First-principles data

Ti6CuTeSe in P-6, hexagonal by DFT (LDA) => density of states within about 0.2 eV of the Fermi energy 0.739 states/eV per atom